ωB97M-V/SMD//B3LYP-D4 with no outer waters predicts that aqueous [Nb(O2)2(OH)(H2O)3] (distorted dodecahedral, singlet, ligand bound by 4 O; ligand, in any protonation state: peroxide) has an intrinsic atomic orbital charge on Nb of 1.79 e, a mean intrinsic atomic orbital charge per O2 ligand of -0.96 e, a mean intrinsic atomic orbital charge per water ligand of 0.19 e, an intrinsic atomic orbital charge on the hydroxide ligand of -0.45 e and an intrinsic atomic orbital charge on the most positive H of 0.444 e.

ωB97M-V/SMD//B3LYP-D4 with no outer waters predicts that [NbO(NH2OH)(OH)3(H2O)](aq) (distorted octahedral, singlet, ligand bound by 1 O on N, protonated at amine N; ligand, in any protonation state: hydroxylamine) has an intrinsic atomic orbital charge on Nb of 1.79 e, an intrinsic atomic orbital charge on the NH2OH ligand of 0.25 e, an intrinsic atomic orbital charge on the oxo ligand of -0.73 e, an intrinsic atomic orbital charge on the water ligand of 0.10 e, a mean intrinsic atomic orbital charge per hydroxide ligand of -0.47 e and an intrinsic atomic orbital charge on the most positive H of 0.426 e.